According to optB88-vdW//rev-vdW-DF2, the splitting of surface-bound CH3CH(CH3)OH into surface-bound CH3CH(CH2)OH and one hydrogen adatom on iridium (111) precovered with methylcyclopentadienyl at an areal density of 1.9 nm⁻² (in-plane cell area 1.61 nm²) (remark: the same calculation in rev-vdW-DF2 missed its lab check on clean surfaces' barriers; it binds differently on the clean surface; the clean surface's cell may differ in width) has a transition-state destabilisation relative to the clean surface, both energies referenced to the gas (positive = less stable) of 0.25 eV. At the rev-vdW-DF2 level, the elementary step SiH4(ads) + I(ads) → SiH3(ads) + HI(ads) on Si-terminated TaSi2(10-12) at a precoverage of 6.5 I nm⁻² (in-plane cell area 1.53 nm²) (remark: this method missed its lab check on clean surfaces' barriers; the barrier may be far too high, as the path may not begin at the reactant's lowest pose; the surface itself rearranges; the search may have missed a lower arrangement of the layer; it binds differently on the clean surface) shows a transition-state destabilisation relative to the clean surface, both energies referenced to the gas (positive = less stable) of 1.87 eV. At the optB88-vdW//rev-vdW-DF2 level, the cleavage of AlI3* into AlI2* and I* on the (111) face of Al/Sc-terminated Al3Sc predosed with 2.5 Me-amd per square nanometre (2.03 nm² cell, Me-amd: N,N'-dimethylacetamidinate) (remark: the same calculation in rev-vdW-DF2 missed its lab check on clean surfaces' barriers; the clean surface's cell may differ in width) shows a transition-state destabilisation relative to the clean surface, both energies referenced to the gas (positive = less stable) of 0.36 eV. According to rev-vdW-DF2, MoOBr(ads) → MoBr(ads) + O(ads) on Mo3Si(110) (Si termination, Si precoverage 17.7 nm⁻²) (in-plane cell area 1.35 nm²) (remark: this method missed its lab check on clean surfaces' barriers; the saddle has no imaginary mode on a rigid slab; the search may have missed a lower arrangement of the layer) has a transition-state destabilisation relative to the clean surface, both energies referenced to the gas (positive = less stable) of -0.36 eV. At the optB88-vdW//rev-vdW-DF2 level, the reaction HCOOH* → HCO* + OH* on Mo(110) precovered with 1.7 (CH3)3CN per nm² (1.75 nm² cell) (remark: the same calculation in rev-vdW-DF2 missed its lab check on clean surfaces' barriers; the clean surface's cell may differ in width) shows a transition-state destabilisation relative to the clean surface, both energies referenced to the gas (positive = less stable) of -0.02 eV. At the optB88-vdW//rev-vdW-DF2 level, the reaction SiH2Cl2* → SiH2Cl* + Cl* on Si-terminated IrSi(011) (axes b < a < c) precovered with 2.5 CH2CHCH2 per nm² (in-plane cell area 1.57 nm²) (remark: the same calculation in rev-vdW-DF2 missed its lab check on clean surfaces' barriers; DFT didn't follow the whole path; the clean surface's value is doubtful) shows a transition-state destabilisation relative to the clean surface, both energies referenced to the gas (positive = less stable) of 0.52 eV. According to rev-vdW-DF2, the reaction RuO(chd)* → Ru(chd)* + O* on Ru(10-15) precovered with 11.8 O per nm² (1.35 nm² cell, chd: 1,3-cyclohexadiene) (remark: this method missed its lab check on clean surfaces' barriers; the layer rearranges into a higher form than its reference, and a lower one may exist; the search may have missed a lower arrangement of the layer; it binds differently on the clean surface) has a transition-state destabilisation relative to the clean surface, both energies referenced to the gas (positive = less stable) of 2.65 eV. At the RPBE//rev-vdW-DF2 level, the reaction Ti(CH3CH(CH3)O)4* → Ti(CH3CH(CH3)O)3* + CH3CH(CH3)O* on Si-terminated C54-TiSi2(111) precovered with 3.3 N(CH3)2 per nm² (in-plane cell area 1.82 nm²) (remark: only an estimate, as no saddle converged; it binds differently on the clean surface) shows a transition-state destabilisation relative to the clean surface, both energies referenced to the gas (positive = less stable) of 1.44 eV.